| Compound | Space group | System | lab value | Functional | Remark | Result |
|---|---|---|---|---|---|---|
| Nb3Be3C | Fd-3m | - | - | r2SCAN | - | calculated band gap 0.00 eV |
| Ca2Pt3O8 | R-3m | (11-20) surface | - | r2SCAN+rVV10 | - | semilocal IP 5.37 eV; electron affinity at the semilocal level 3.95 eV |
| Sc₂MgS₄ thiospinel | - | Hᵢ center | - | the study of a defect (r2SCAN+rVV10, against HSE06's band edges) | - | H⁺ interstitial formation energy at the valence band edge 0.07 eV; mid-gap defect formation energy in the most favourable chemical-potential limit 1.38 eV |
| MgSr₂TeO₆ | C2/m | - | - | r2SCAN | - | theoretical density 5.65 g/cm³; ΔE vs. competing phases -64 meV/atom; cohesive energy 5.01 eV/atom |
| (100)-oriented ZrB₁₂ surface | Fm3̄m | - | - | r2SCAN | - | oxygen adsorption energy calculated with the r²SCAN functional -1.478 eV |
| β-TaON | - | gap: G0W0, wavelength: 589, thickness: 500 | band gap = 2.5 eV (approximate value) | G0W0 from r2SCAN | - | calculated G₀W₀ quasiparticle gap to which the spectrum is aligned 3.04 eV |
| CsTeF5 | Pnma | - | - | HSE06 | - | calculated minimum direct band gap 6.44 eV; calculated fundamental gap including spin–orbit effects 6.37 eV |
| orthorhombic YF₃ | Pnma | Sr_Y center | - | the study of a defect (r2SCAN, against HSE06's band edges, with one trapped carrier's self-interaction removed) | - | mid-gap defect formation energy in the most favourable chemical-potential limit -1.57 eV |
| (211)-oriented Al₆Mg₄O₁₂S surface | I4̄3m | - | - | r2SCAN | - | surface energy γ 1.71 J m⁻² |
| spinel Ga₂MgO₄ | Fd3̄m | neutral v_O center, O-rich | - | HSE06 | - | formation energy E_f 5.69 eV |
| Sr5Sn2As6 | Pbam | - | - | r2SCAN | - | theoretical density 4.92 g/cm³; ΔE vs. competing phases -12 meV/atom; cohesive energy 3.59 eV/atom |
| RhPdSn | Pnma | - | - | r2SCAN | - | volume per atom 16.2 Å^3/atom |
| ZnSbO₂Cl | P2₁/m | bands: hse06, direction: fastest, kelvin: 300, field: 100, length: 50 | - | ensemble Monte Carlo (on r2SCAN's valleys corrected by HSE06) | - | electron ⟨v⟩ over the first 50 nm travelled at F = 100 kV/cm 0.38 10⁷ cm/s; electron mobility parallel to the electric field (Monte Carlo) 45 cm² V⁻¹ s⁻¹ |
| Zn₄Ni₁₅Mn | P4/mmm | - | - | r2SCAN | - | shear elastic modulus 81 GPa; Young's modulus 213 GPa |
| BeHg₃Se₄ | I4̄2m | - | - | r2SCAN+rVV10 | - | magnetic moment 0.00 μB per atom |
| Ruddlesden-Popper Hf₂Sr₃O₇ | Cmc2₁ | - | - | HSE06 | - | calculated minimum direct band gap 5.84 eV |
| HfZrC2 | P4/mmm | - | - | PBEsol | - | theoretical density 9.78 g/cm³; ΔE vs. competing phases 4 meV/atom; electronic density of states at the Fermi level N(EF) 0.14 per eV per atom |
| Y16Bi15RuO48 | P1 | - | - | r2SCAN | the magnetic order is undecided | max. atomic moment 0.63 Bohr magnetons; magnetization 0.01 T; energy gain of the FM state over the most stable alternative spin configuration 0.0 meV per magnetic atom |
| InAlO3 | P63/mmc | neutral O vacancy, O-rich | - | HSE06 | - | formation energy E_f 4.77 eV |
| Mg₂BaP₂ | P3̄m1 | - | - | r2SCAN | - | theoretical density 3.28 g/cm³; ΔE vs. competing phases -116 meV/atom; cohesive energy 3.58 eV/atom |
| MgNa₄Ge₂Se₆ | C2 | - | - | the study of doping limits (r2SCAN, against HSE06's band edges) | - | n-type Fermi-level pinning position below the conduction band edge 1.30 eV; p-type doping limit above the VBM 0.48 eV; larger of the n-type and p-type doping limits 1.30 eV |
| In₂Mg₆N | P4/mmm | - | - | PBEsol | - | magnetic moment 0.00 μB per atom |
| β-Mg₃As₂ | - | Ge_As center | - | r2SCAN+rVV10, against HSE06's band edges | - | depth of the defect's deepest level from the nearer band edge 0.04 eV; Ge acceptor ionization energy 0.04 eV |
| CoSi4 | I4/mmm | (001) surface, no spin | - | r2SCAN | - | surface energy γ 1.44 J m⁻² |